Relaxed structures from a DFT study of interstitial H at the ⟨100⟩ edge dislocation in Ta (Im-3m)

They can include metastable forms and reference structures, such as a clean host or a free molecule. Learned potentials proposed many of the starting structures, and made any amorphous part.

The defect in the dipole's cell (HTa408), relaxed in PBEsol with the first 198 atoms held:
409
Lattice="28.0768 0 0 0.112 27.8346 2.3206 0 0 9.2825" pbc="T T T"
Ta 1.74 1.215 2.318
Ta 5.327 1.472 2.318
Ta 8.729 1.502 2.318
Ta 27.883 3.274 2.318
Ta 3.347 3.497 2.319
Ta 10.697 3.538 2.317
Ta 7.019 3.828 2.317
Ta 26.097 5.458 2.318
Ta 1.37 5.593 2.318
Ta 12.763 5.572 2.317
Ta 4.778 5.749 2.321
Ta 9.258 5.774 2.313
Ta 17.836 7.697 2.318
Ta 21.106 7.659 2.319
Ta 24.381 7.711 2.319
Ta 14.589 7.81 2.318
Ta 27.636 7.831 2.318
Ta 2.739 8.019 2.319
Ta 11.427 8.005 2.315
Ta 5.71 8.284 2.317
Ta 8.484 8.375 2.315
Ta 19.503 10.005 2.319
Ta 22.727 10.01 2.32
Ta 16.317 10.117 2.317
Ta 25.921 10.127 2.32
Ta 0.963 10.323 2.319
Ta 13.211 10.316 2.317
Ta 4.005 10.595 2.318
Ta 10.188 10.617 2.316
Ta 7.082 10.804 2.316
Ta 14.852 12.637 2.318
Ta 27.404 12.641 2.318
Ta 2.404 12.882 2.318
Ta 11.787 12.89 2.317
Ta 5.515 13.109 2.318
Ta 8.672 13.114 2.316
Ta 0.821 15.194 2.319
Ta 3.933 15.4 2.317
Ta 10.266 15.406 2.318
Ta 7.101 15.495 2.317
Ta 5.497 17.825 2.317
Ta 8.721 17.83 2.318
Ta 3.844 20.124 2.318
Ta 7.118 20.176 2.318
Ta 5.461 22.47 2.318
Ta 8.789 22.482 2.318
Ta 3.756 24.713 2.319
Ta 7.131 24.783 2.318
Ta 5.442 27.041 2.318
Ta 8.841 27.06 2.318
Ta 3.553 1.359 4.638
Ta 10.469 1.425 4.638
Ta 7.043 1.525 4.638
Ta 1.551 3.376 4.639
Ta 12.562 3.352 4.638
Ta 5.207 3.688 4.639
Ta 8.789 3.801 4.638
Ta 14.436 5.5 4.639
Ta 27.765 5.52 4.638
Ta 11.097 5.629 4.637
Ta 3.053 5.663 4.64
Ta 6.778 5.936 4.645
Ta 16.206 7.748 4.639
Ta 19.47 7.666 4.639
Ta 22.744 7.674 4.64
Ta 26.014 7.767 4.639
Ta 1.161 7.909 4.639
Ta 12.992 7.902 4.637
Ta 4.266 8.111 4.638
Ta 9.918 8.076 4.635
Ta 7.119 8.6 4.637
Ta 17.903 10.046 4.639
Ta 21.115 9.994 4.641
Ta 24.33 10.056 4.641
Ta 14.75 10.207 4.638
Ta 27.495 10.216 4.64
Ta 2.487 10.444 4.639
Ta 11.692 10.442 4.636
Ta 5.509 10.768 4.638
Ta 8.679 10.779 4.637
Ta 25.858 12.526 4.64
Ta 0.867 12.76 4.639
Ta 13.315 12.758 4.638
Ta 3.943 13.016 4.638
Ta 10.246 13.026 4.637
Ta 7.096 13.143 4.637
Ta 2.367 15.309 4.639
Ta 5.514 15.464 4.637
Ta 8.687 15.472 4.638
Ta 3.894 17.779 4.637
Ta 7.109 17.841 4.638
Ta 5.48 20.161 4.638
Ta 8.754 20.169 4.639
Ta 3.793 22.427 4.64
Ta 7.124 22.491 4.639
Ta 5.441 24.76 4.639
Ta 8.823 24.775 4.639
Ta 3.726 26.98 4.638
Ta 7.143 27.07 4.639
Ta 1.74 1.215 6.959
Ta 5.327 1.472 6.959
Ta 8.729 1.501 6.959
Ta 27.883 3.274 6.959
Ta 3.347 3.497 6.96
Ta 10.697 3.538 6.958
Ta 7.019 3.828 6.959
Ta 26.097 5.458 6.959
Ta 1.37 5.593 6.959
Ta 12.763 5.572 6.958
Ta 4.778 5.749 6.962
Ta 9.258 5.774 6.954
Ta 17.836 7.697 6.96
Ta 21.106 7.659 6.961
Ta 24.381 7.711 6.96
Ta 14.589 7.81 6.959
Ta 27.636 7.831 6.959
Ta 2.739 8.019 6.96
Ta 11.427 8.005 6.956
Ta 5.71 8.284 6.958
Ta 8.484 8.375 6.956
Ta 19.503 10.005 6.96
Ta 22.727 10.01 6.962
Ta 16.317 10.117 6.959
Ta 25.921 10.127 6.961
Ta 0.963 10.323 6.96
Ta 13.211 10.316 6.958
Ta 4.005 10.595 6.959
Ta 10.188 10.617 6.957
Ta 7.082 10.804 6.958
Ta 14.852 12.637 6.959
Ta 27.404 12.641 6.96
Ta 2.404 12.882 6.959
Ta 11.787 12.89 6.958
Ta 5.515 13.109 6.959
Ta 8.672 13.114 6.957
Ta 0.821 15.194 6.96
Ta 3.933 15.4 6.958
Ta 10.266 15.406 6.959
Ta 7.101 15.495 6.958
Ta 5.497 17.825 6.958
Ta 8.721 17.83 6.959
Ta 3.844 20.124 6.959
Ta 7.118 20.176 6.959
Ta 5.461 22.47 6.96
Ta 8.789 22.482 6.959
Ta 3.756 24.713 6.96
Ta 7.131 24.783 6.959
Ta 5.442 27.041 6.959
Ta 8.841 27.06 6.96
Ta 3.553 1.359 9.279
Ta 10.469 1.425 9.279
Ta 7.043 1.525 9.279
Ta 1.551 3.376 9.28
Ta 12.562 3.352 9.279
Ta 5.206 3.688 9.28
Ta 8.789 3.801 9.279
Ta 14.436 5.5 9.28
Ta 27.765 5.52 9.279
Ta 11.097 5.629 9.277
Ta 3.053 5.663 9.281
Ta 6.778 5.936 9.285
Ta 16.206 7.748 9.28
Ta 19.47 7.666 9.28
Ta 22.744 7.674 9.281
Ta 26.014 7.767 9.28
Ta 1.161 7.909 9.28
Ta 12.992 7.902 9.277
Ta 4.266 8.111 9.279
Ta 9.918 8.076 9.276
Ta 7.119 8.6 9.277
Ta 17.903 10.046 9.279
Ta 21.115 9.994 9.281
Ta 24.33 10.056 9.282
Ta 14.75 10.207 9.279
Ta 27.495 10.216 9.28
Ta 2.487 10.444 9.28
Ta 11.692 10.442 9.277
Ta 5.509 10.768 9.279
Ta 8.679 10.779 9.277
Ta 25.858 12.526 9.28
Ta 0.867 12.76 9.28
Ta 13.315 12.758 9.279
Ta 3.943 13.016 9.279
Ta 10.246 13.026 9.278
Ta 7.096 13.143 9.278
Ta 2.367 15.309 9.279
Ta 5.514 15.464 9.278
Ta 8.687 15.472 9.279
Ta 3.894 17.779 9.278
Ta 7.109 17.841 9.278
Ta 5.48 20.161 9.279
Ta 8.754 20.169 9.28
Ta 3.793 22.427 9.28
Ta 7.125 22.491 9.279
Ta 5.441 24.76 9.28
Ta 8.823 24.775 9.28
Ta 3.726 26.98 9.279
Ta 7.143 27.07 9.279
Ta 19.384 0.772 2.319
Ta 22.781 0.794 2.319
Ta 15.952 0.913 2.319
Ta 26.243 0.958 2.318
Ta 12.307 1.244 2.318
Ta 17.715 3.1 2.319
Ta 21.092 3.052 2.318
Ta 24.467 3.123 2.318
Ta 14.313 3.249 2.318
Ta 16.106 5.435 2.319
Ta 19.435 5.352 2.318
Ta 22.763 5.366 2.319
Ta 21.123 12.339 2.321
Ta 17.958 12.428 2.32
Ta 24.292 12.435 2.32
Ta 19.552 14.72 2.323
Ta 22.71 14.725 2.319
Ta 16.438 14.943 2.323
Ta 25.819 14.953 2.317
Ta 13.373 15.197 2.32
Ta 21.145 17.028 2.32
Ta 18.034 17.214 2.327
Ta 24.217 17.241 2.316
Ta 15.009 17.516 2.326
Ta 27.262 17.509 2.316
Ta 2.304 17.706 2.316
Ta 11.906 17.715 2.321
Ta 19.737 19.447 2.332
Ta 22.516 19.554 2.313
Ta 16.781 19.822 2.335
Ta 25.489 19.815 2.313
Ta 0.592 20 2.316
Ta 13.628 20.023 2.325
Ta 10.387 20.137 2.319
Ta 23.464 22.084 2.311
Ta 26.859 22.242 2.312
Ta 15.454 22.259 2.332
Ta 2.129 22.376 2.317
Ta 12.114 22.399 2.32
Ta 21.241 24.033 2.345
Ta 17.507 24.299 2.321
Ta 24.886 24.342 2.319
Ta 0.346 24.562 2.316
Ta 13.907 24.586 2.32
Ta 10.508 24.735 2.319
Ta 19.493 26.322 2.318
Ta 22.909 26.37 2.323
Ta 15.909 26.594 2.324
Ta 26.49 26.624 2.317
Ta 1.986 26.883 2.316
Ta 12.273 26.922 2.318
Ta 18.883 22.022 2.388
Ta 17.679 0.827 4.639
Ta 21.08 0.763 4.639
Ta 24.497 0.858 4.639
Ta 14.16 1.06 4.639
Ta 28.02 1.083 4.639
Ta 19.401 3.06 4.639
Ta 22.78 3.075 4.638
Ta 16.023 3.164 4.639
Ta 26.163 3.19 4.639
Ta 21.099 5.344 4.64
Ta 17.768 5.386 4.639
Ta 24.43 5.408 4.639
Ta 19.537 12.363 4.641
Ta 22.71 12.371 4.641
Ta 16.396 12.519 4.639
Ta 21.128 14.691 4.642
Ta 17.98 14.808 4.644
Ta 24.28 14.818 4.639
Ta 14.909 15.075 4.642
Ta 27.358 15.072 4.638
Ta 11.828 15.314 4.64
Ta 19.547 17.058 4.644
Ta 22.714 17.067 4.641
Ta 16.531 17.39 4.648
Ta 25.737 17.386 4.635
Ta 0.731 17.616 4.636
Ta 13.47 17.625 4.644
Ta 10.32 17.787 4.64
Ta 21.107 19.241 4.644
Ta 23.961 19.716 4.633
Ta 18.301 19.764 4.648
Ta 27.07 19.92 4.632
Ta 2.213 20.066 4.637
Ta 12.012 20.084 4.642
Ta 21.482 21.898 4.639
Ta 25.184 22.166 4.627
Ta 0.466 22.314 4.635
Ta 13.777 22.335 4.644
Ta 10.454 22.449 4.639
Ta 19.438 24.022 4.635
Ta 23.027 24.158 4.637
Ta 15.649 24.487 4.643
Ta 26.684 24.46 4.635
Ta 2.063 24.647 4.638
Ta 12.196 24.672 4.64
Ta 21.183 26.307 4.641
Ta 17.755 26.402 4.638
Ta 24.682 26.483 4.639
Ta 0.212 26.759 4.636
Ta 14.057 26.779 4.64
Ta 10.545 27.008 4.639
Ta 15.22 19.928 4.651
Ta 17.101 22.2 4.666
Ta 23.493 22.077 6.917
Ta 19.383 0.774 6.959
Ta 22.778 0.791 6.958
Ta 15.951 0.916 6.961
Ta 26.244 0.959 6.959
Ta 12.308 1.244 6.959
Ta 17.715 3.101 6.96
Ta 21.091 3.051 6.96
Ta 24.465 3.122 6.959
Ta 14.313 3.249 6.96
Ta 16.106 5.435 6.96
Ta 19.435 5.353 6.96
Ta 22.763 5.365 6.96
Ta 21.123 12.34 6.962
Ta 17.958 12.429 6.961
Ta 24.291 12.435 6.961
Ta 19.553 14.722 6.964
Ta 22.709 14.726 6.961
Ta 16.438 14.943 6.963
Ta 25.82 14.951 6.96
Ta 13.372 15.195 6.961
Ta 21.142 17.033 6.965
Ta 18.037 17.218 6.964
Ta 24.219 17.237 6.957
Ta 15.009 17.515 6.965
Ta 27.264 17.508 6.955
Ta 2.305 17.706 6.958
Ta 11.905 17.715 6.963
Ta 19.744 19.465 6.966
Ta 22.521 19.558 6.969
Ta 16.789 19.824 6.97
Ta 25.498 19.81 6.951
Ta 0.594 19.999 6.956
Ta 13.627 20.021 6.965
Ta 10.385 20.137 6.961
Ta 18.944 22.058 6.979
Ta 26.866 22.242 6.954
Ta 15.449 22.259 6.969
Ta 2.128 22.376 6.959
Ta 12.112 22.399 6.963
Ta 21.211 24.001 6.963
Ta 17.518 24.301 6.962
Ta 24.902 24.35 6.954
Ta 0.348 24.562 6.958
Ta 13.905 24.587 6.962
Ta 10.508 24.735 6.961
Ta 19.488 26.33 6.96
Ta 22.903 26.363 6.959
Ta 15.91 26.596 6.959
Ta 26.496 26.626 6.956
Ta 1.986 26.883 6.958
Ta 12.272 26.923 6.96
Ta 21.643 21.864 9.154
Ta 19.411 24.056 9.244
Ta 17.682 0.822 9.282
Ta 21.079 0.762 9.28
Ta 24.497 0.858 9.28
Ta 14.16 1.06 9.281
Ta 28.018 1.081 9.28
Ta 19.402 3.058 9.281
Ta 22.78 3.075 9.279
Ta 16.023 3.163 9.281
Ta 26.163 3.19 9.28
Ta 21.1 5.344 9.281
Ta 17.768 5.385 9.281
Ta 24.43 5.408 9.28
Ta 19.537 12.362 9.282
Ta 22.71 12.371 9.283
Ta 16.395 12.518 9.28
Ta 21.129 14.691 9.283
Ta 17.978 14.805 9.284
Ta 24.28 14.819 9.28
Ta 14.91 15.075 9.282
Ta 27.357 15.073 9.28
Ta 11.829 15.314 9.281
Ta 19.541 17.053 9.286
Ta 22.71 17.07 9.279
Ta 16.531 17.39 9.286
Ta 25.739 17.388 9.276
Ta 0.73 17.616 9.278
Ta 13.472 17.625 9.284
Ta 10.32 17.788 9.281
Ta 21.082 19.243 9.287
Ta 23.967 19.711 9.271
Ta 18.289 19.753 9.289
Ta 15.225 19.93 9.288
Ta 27.067 19.926 9.275
Ta 2.211 20.067 9.279
Ta 12.014 20.084 9.282
Ta 17.107 22.203 9.292
Ta 25.17 22.166 9.266
Ta 0.462 22.315 9.278
Ta 13.781 22.335 9.285
Ta 10.454 22.448 9.28
Ta 23.065 24.173 9.275
Ta 15.657 24.484 9.281
Ta 26.677 24.458 9.278
Ta 2.062 24.647 9.28
Ta 12.199 24.672 9.282
Ta 21.181 26.304 9.277
Ta 17.743 26.414 9.276
Ta 24.689 26.488 9.275
Ta 0.21 26.758 9.279
Ta 14.063 26.778 9.281
Ta 10.545 27.008 9.28
H 20.315 22.748 10.424

The defect in the dipole's cell (HTa408), relaxed in PBEsol with the first 194 atoms held:
409
Lattice="28.0768 0 0 0.112 27.8346 2.3206 0 0 9.2825" pbc="T T T"
Ta 12.309 1.242 2.318
Ta 5.327 1.472 2.318
Ta 8.729 1.502 2.318
Ta 14.313 3.249 2.318
Ta 3.347 3.497 2.319
Ta 10.697 3.538 2.317
Ta 7.019 3.828 2.317
Ta 16.106 5.436 2.319
Ta 26.097 5.458 2.318
Ta 1.37 5.593 2.318
Ta 12.763 5.572 2.317
Ta 4.778 5.749 2.321
Ta 9.258 5.774 2.313
Ta 17.836 7.697 2.318
Ta 21.106 7.659 2.319
Ta 24.381 7.711 2.319
Ta 14.589 7.81 2.318
Ta 27.636 7.831 2.318
Ta 2.739 8.019 2.319
Ta 11.427 8.005 2.315
Ta 5.71 8.284 2.317
Ta 8.484 8.375 2.315
Ta 19.503 10.005 2.319
Ta 22.727 10.01 2.32
Ta 16.317 10.117 2.317
Ta 25.921 10.127 2.32
Ta 0.963 10.323 2.319
Ta 13.211 10.316 2.317
Ta 4.005 10.595 2.318
Ta 10.188 10.617 2.316
Ta 7.082 10.804 2.316
Ta 14.852 12.637 2.318
Ta 2.404 12.882 2.318
Ta 11.787 12.89 2.317
Ta 5.515 13.109 2.318
Ta 8.672 13.114 2.316
Ta 3.933 15.4 2.317
Ta 10.266 15.406 2.318
Ta 7.101 15.495 2.317
Ta 5.497 17.825 2.317
Ta 8.721 17.83 2.318
Ta 7.118 20.176 2.318
Ta 5.461 22.47 2.318
Ta 8.789 22.482 2.318
Ta 7.131 24.783 2.318
Ta 5.442 27.041 2.318
Ta 8.841 27.06 2.318
Ta 3.553 1.359 4.638
Ta 10.469 1.425 4.638
Ta 7.043 1.525 4.638
Ta 1.551 3.376 4.639
Ta 12.562 3.352 4.638
Ta 5.207 3.688 4.639
Ta 8.789 3.801 4.638
Ta 17.769 5.387 4.64
Ta 24.431 5.407 4.639
Ta 14.436 5.5 4.639
Ta 27.765 5.52 4.638
Ta 11.097 5.629 4.637
Ta 3.053 5.663 4.64
Ta 6.778 5.936 4.645
Ta 16.206 7.748 4.639
Ta 19.47 7.666 4.639
Ta 22.744 7.674 4.64
Ta 26.014 7.767 4.639
Ta 1.161 7.909 4.639
Ta 12.992 7.902 4.637
Ta 4.266 8.111 4.638
Ta 9.918 8.076 4.635
Ta 7.119 8.6 4.637
Ta 17.903 10.046 4.639
Ta 21.115 9.994 4.641
Ta 24.33 10.056 4.641
Ta 14.75 10.207 4.638
Ta 27.495 10.216 4.64
Ta 2.487 10.444 4.639
Ta 11.692 10.442 4.636
Ta 5.509 10.768 4.638
Ta 8.679 10.779 4.637
Ta 0.867 12.76 4.639
Ta 13.315 12.758 4.638
Ta 3.943 13.016 4.638
Ta 10.246 13.026 4.637
Ta 7.096 13.143 4.637
Ta 11.829 15.316 4.639
Ta 5.514 15.464 4.637
Ta 8.687 15.472 4.638
Ta 7.109 17.841 4.638
Ta 10.322 17.789 4.639
Ta 5.48 20.161 4.638
Ta 8.754 20.169 4.639
Ta 7.124 22.491 4.639
Ta 5.441 24.76 4.639
Ta 8.823 24.775 4.639
Ta 3.726 26.98 4.638
Ta 10.546 27.007 4.639
Ta 7.143 27.07 4.639
Ta 12.309 1.242 6.959
Ta 5.327 1.472 6.959
Ta 8.729 1.501 6.959
Ta 14.313 3.249 6.96
Ta 3.347 3.497 6.96
Ta 10.697 3.538 6.958
Ta 7.019 3.828 6.959
Ta 16.106 5.436 6.96
Ta 26.097 5.458 6.959
Ta 1.37 5.593 6.959
Ta 12.763 5.572 6.958
Ta 4.778 5.749 6.962
Ta 9.258 5.774 6.954
Ta 17.836 7.697 6.96
Ta 21.106 7.659 6.961
Ta 24.381 7.711 6.96
Ta 14.589 7.81 6.959
Ta 27.636 7.831 6.959
Ta 2.739 8.019 6.96
Ta 11.427 8.005 6.956
Ta 5.71 8.284 6.958
Ta 8.484 8.375 6.956
Ta 19.503 10.005 6.96
Ta 22.727 10.01 6.962
Ta 16.317 10.117 6.959
Ta 25.921 10.127 6.961
Ta 0.963 10.323 6.96
Ta 13.211 10.316 6.958
Ta 4.005 10.595 6.959
Ta 10.188 10.617 6.957
Ta 7.082 10.804 6.958
Ta 14.852 12.637 6.959
Ta 2.404 12.882 6.959
Ta 11.787 12.89 6.958
Ta 5.515 13.109 6.959
Ta 8.672 13.114 6.957
Ta 3.933 15.4 6.958
Ta 10.266 15.406 6.959
Ta 7.101 15.495 6.958
Ta 5.497 17.825 6.958
Ta 8.721 17.83 6.959
Ta 7.118 20.176 6.959
Ta 5.461 22.47 6.96
Ta 8.789 22.482 6.959
Ta 7.131 24.783 6.959
Ta 5.442 27.041 6.959
Ta 8.841 27.06 6.96
Ta 3.553 1.359 9.279
Ta 10.469 1.425 9.279
Ta 7.043 1.525 9.279
Ta 1.551 3.376 9.28
Ta 12.562 3.352 9.279
Ta 5.206 3.688 9.28
Ta 8.789 3.801 9.279
Ta 17.769 5.387 9.281
Ta 24.431 5.407 9.279
Ta 14.436 5.5 9.28
Ta 27.765 5.52 9.279
Ta 11.097 5.629 9.277
Ta 3.053 5.663 9.281
Ta 6.778 5.936 9.285
Ta 16.206 7.748 9.28
Ta 19.47 7.666 9.28
Ta 22.744 7.674 9.281
Ta 26.014 7.767 9.28
Ta 1.161 7.909 9.28
Ta 12.992 7.902 9.277
Ta 4.266 8.111 9.279
Ta 9.918 8.076 9.276
Ta 7.119 8.6 9.277
Ta 17.903 10.046 9.279
Ta 21.115 9.994 9.281
Ta 24.33 10.056 9.282
Ta 14.75 10.207 9.279
Ta 27.495 10.216 9.28
Ta 2.487 10.444 9.28
Ta 11.692 10.442 9.277
Ta 5.509 10.768 9.279
Ta 8.679 10.779 9.277
Ta 0.867 12.76 9.28
Ta 13.315 12.758 9.279
Ta 3.943 13.016 9.279
Ta 10.246 13.026 9.278
Ta 7.096 13.143 9.278
Ta 11.829 15.316 9.28
Ta 5.514 15.464 9.278
Ta 8.687 15.472 9.279
Ta 7.109 17.841 9.278
Ta 10.322 17.789 9.28
Ta 5.48 20.161 9.279
Ta 8.754 20.169 9.28
Ta 7.125 22.491 9.279
Ta 5.441 24.76 9.28
Ta 8.823 24.775 9.28
Ta 3.726 26.98 9.279
Ta 10.546 27.007 9.279
Ta 7.143 27.07 9.279
Ta 19.382 0.777 2.322
Ta 22.782 0.796 2.322
Ta 15.95 0.915 2.32
Ta 26.242 0.955 2.319
Ta 1.74 1.215 2.318
Ta 17.715 3.103 2.319
Ta 21.092 3.055 2.319
Ta 24.468 3.123 2.319
Ta 27.884 3.275 2.318
Ta 19.435 5.355 2.319
Ta 22.763 5.366 2.319
Ta 21.123 12.34 2.322
Ta 17.958 12.429 2.321
Ta 24.292 12.434 2.321
Ta 27.404 12.639 2.319
Ta 19.552 14.722 2.326
Ta 22.71 14.725 2.322
Ta 16.437 14.945 2.322
Ta 25.823 14.95 2.32
Ta 0.822 15.193 2.318
Ta 13.372 15.197 2.319
Ta 21.142 17.035 2.33
Ta 18.038 17.222 2.327
Ta 24.224 17.234 2.321
Ta 15.011 17.518 2.321
Ta 27.264 17.509 2.316
Ta 2.304 17.708 2.315
Ta 11.907 17.718 2.319
Ta 19.754 19.483 2.34
Ta 22.524 19.55 2.335
Ta 16.796 19.828 2.321
Ta 25.493 19.81 2.312
Ta 0.59 20.001 2.314
Ta 13.634 20.024 2.318
Ta 3.844 20.124 2.317
Ta 10.388 20.138 2.318
Ta 18.949 22.073 2.301
Ta 23.471 22.08 2.283
Ta 26.857 22.239 2.311
Ta 15.461 22.263 2.315
Ta 2.126 22.376 2.317
Ta 12.119 22.399 2.317
Ta 21.21 24.02 2.308
Ta 17.52 24.305 2.318
Ta 24.887 24.342 2.317
Ta 0.34 24.56 2.316
Ta 13.912 24.586 2.317
Ta 3.755 24.713 2.318
Ta 10.51 24.734 2.318
Ta 19.488 26.344 2.323
Ta 22.908 26.373 2.322
Ta 15.914 26.595 2.319
Ta 26.486 26.621 2.318
Ta 1.983 26.881 2.316
Ta 12.275 26.921 2.317
Ta 21.441 21.903 4.427
Ta 17.677 0.831 4.641
Ta 21.08 0.768 4.643
Ta 24.5 0.86 4.641
Ta 14.162 1.058 4.639
Ta 28.016 1.078 4.639
Ta 19.401 3.062 4.64
Ta 22.781 3.076 4.639
Ta 16.022 3.165 4.639
Ta 26.165 3.19 4.639
Ta 21.1 5.344 4.64
Ta 19.537 12.363 4.642
Ta 22.71 12.37 4.642
Ta 16.395 12.519 4.639
Ta 25.858 12.525 4.641
Ta 21.128 14.689 4.643
Ta 17.977 14.807 4.643
Ta 24.282 14.816 4.64
Ta 14.909 15.077 4.641
Ta 27.358 15.074 4.64
Ta 2.367 15.308 4.638
Ta 19.546 17.055 4.646
Ta 22.713 17.066 4.644
Ta 16.531 17.392 4.642
Ta 25.738 17.388 4.639
Ta 0.73 17.618 4.636
Ta 13.474 17.628 4.639
Ta 3.894 17.779 4.636
Ta 23.96 19.719 4.642
Ta 18.301 19.755 4.648
Ta 15.232 19.934 4.638
Ta 27.064 19.924 4.634
Ta 2.211 20.068 4.637
Ta 12.018 20.087 4.638
Ta 17.131 22.206 4.635
Ta 25.174 22.168 4.623
Ta 0.459 22.314 4.637
Ta 13.789 22.335 4.638
Ta 3.793 22.428 4.638
Ta 10.456 22.449 4.638
Ta 19.443 24.041 4.635
Ta 23.024 24.152 4.634
Ta 15.662 24.481 4.64
Ta 26.671 24.457 4.64
Ta 2.059 24.646 4.638
Ta 12.202 24.67 4.639
Ta 21.182 26.316 4.642
Ta 17.752 26.41 4.643
Ta 24.676 26.478 4.642
Ta 0.206 26.755 4.637
Ta 14.064 26.776 4.639
Ta 21.101 19.246 4.667
Ta 18.98 22.042 6.941
Ta 23.424 22.064 6.93
Ta 21.223 24.02 6.945
Ta 19.382 0.777 6.962
Ta 22.782 0.796 6.962
Ta 15.949 0.916 6.96
Ta 26.243 0.956 6.96
Ta 1.74 1.215 6.959
Ta 17.714 3.103 6.96
Ta 21.092 3.054 6.961
Ta 24.468 3.123 6.959
Ta 27.884 3.275 6.96
Ta 19.435 5.355 6.96
Ta 22.763 5.366 6.96
Ta 21.123 12.337 6.963
Ta 17.957 12.427 6.962
Ta 24.292 12.434 6.962
Ta 27.404 12.64 6.96
Ta 19.549 14.714 6.966
Ta 22.711 14.72 6.963
Ta 16.436 14.942 6.964
Ta 25.821 14.951 6.961
Ta 0.821 15.194 6.959
Ta 13.373 15.199 6.96
Ta 21.139 17.011 6.969
Ta 18.029 17.208 6.968
Ta 24.22 17.233 6.963
Ta 15.011 17.52 6.963
Ta 27.262 17.512 6.958
Ta 2.304 17.707 6.956
Ta 11.908 17.718 6.96
Ta 19.715 19.417 6.985
Ta 22.505 19.506 6.977
Ta 16.792 19.83 6.965
Ta 25.484 19.816 6.955
Ta 0.589 20.004 6.956
Ta 13.636 20.027 6.959
Ta 3.845 20.123 6.958
Ta 10.388 20.138 6.959
Ta 26.849 22.24 6.953
Ta 15.464 22.263 6.957
Ta 2.129 22.377 6.958
Ta 12.117 22.399 6.958
Ta 17.537 24.288 6.959
Ta 24.864 24.326 6.958
Ta 0.34 24.56 6.957
Ta 13.912 24.585 6.959
Ta 3.756 24.713 6.959
Ta 10.51 24.734 6.959
Ta 19.493 26.339 6.962
Ta 22.899 26.37 6.961
Ta 15.92 26.589 6.96
Ta 26.481 26.618 6.959
Ta 1.984 26.882 6.957
Ta 12.274 26.921 6.958
H 21.369 22.053 7.252
Ta 17.677 0.832 9.282
Ta 21.081 0.771 9.284
Ta 24.5 0.861 9.282
Ta 14.161 1.059 9.281
Ta 28.018 1.079 9.281
Ta 19.4 3.063 9.281
Ta 22.783 3.077 9.281
Ta 16.022 3.165 9.281
Ta 26.165 3.19 9.28
Ta 21.1 5.345 9.28
Ta 19.536 12.362 9.284
Ta 22.711 12.369 9.284
Ta 16.394 12.519 9.281
Ta 25.858 12.525 9.281
Ta 21.129 14.686 9.288
Ta 17.977 14.806 9.288
Ta 24.283 14.815 9.284
Ta 14.908 15.077 9.283
Ta 27.359 15.074 9.28
Ta 2.368 15.308 9.278
Ta 19.543 17.049 9.293
Ta 22.715 17.059 9.287
Ta 16.53 17.392 9.29
Ta 25.739 17.388 9.28
Ta 0.731 17.618 9.277
Ta 13.473 17.628 9.281
Ta 3.894 17.779 9.277
Ta 21.102 19.225 9.301
Ta 23.957 19.718 9.279
Ta 18.302 19.755 9.299
Ta 15.231 19.934 9.282
Ta 27.064 19.924 9.272
Ta 2.211 20.068 9.277
Ta 12.018 20.087 9.279
Ta 21.434 21.892 9.281
Ta 17.132 22.208 9.268
Ta 25.171 22.169 9.259
Ta 0.459 22.314 9.275
Ta 13.788 22.335 9.278
Ta 3.793 22.427 9.28
Ta 10.456 22.448 9.279
Ta 19.434 24.047 9.279
Ta 23.028 24.16 9.284
Ta 15.663 24.482 9.279
Ta 26.67 24.458 9.276
Ta 2.059 24.646 9.278
Ta 12.202 24.67 9.279
Ta 21.182 26.314 9.29
Ta 17.751 26.413 9.28
Ta 24.677 26.481 9.279
Ta 0.206 26.756 9.277
Ta 14.065 26.776 9.278
